{"compound": "Zr₂Al₃C₄", "space_group": "#194", "method": "r2SCAN meta-GGA", "dω/dP of the highest-frequency phonon [cm-1/GPa]": 4.7, "Grüneisen parameter of the highest-frequency mode": 1.18, "lowest mode Grüneisen parameter γi, excluding modes below 50 cm-1": 1.09, "volumetric elastic modulus [GPa]": 200, "experiment": "Zr2Al3C4 (P63mc): bulk modulus 195 GPa (ceramic)"}
{"compound": "silver aluminium selenide (AgAlSe₂)", "space_group": "#115", "system": "at 300 K", "method": "r2SCAN+rVV10", "phonon frequency below which 50% of the heat is carried [cm⁻¹]": 69, "phonon frequency below which 90% of the heat is carried [cm⁻¹]": 156}
{"compound": "Sm₂US₅", "space_group": "#62", "system": "at 300 K", "method": "r2SCAN meta-GGA", "κ_lat [W/(m K)]": 2.2, "isotopically pure lattice thermal conductivity [W/(m K)]": 2.3, "lattice contribution to the thermal conductivity with 100 nm grains [W/(m K)]": 1.6, "lattice thermal diffusivity (D_lat) [mm²/s]": 1.3, "constant-volume heat capacity [MJ/(m³ K)]": 1.73, "heat-capacity-weighted phonon–phonon linewidth in per cent of frequency": 2.4}
{"compound": "ordered ZnSe₀.₂S₀.₈", "space_group": "#119", "method": "r2SCAN meta-GGA", "remark": "signs depend on the cell's orientation", "clamped-ion electro-optic coefficient r13 [pm/V]": 1.49, "clamped-ion electro-optic coefficient r51 [pm/V]": 1.49}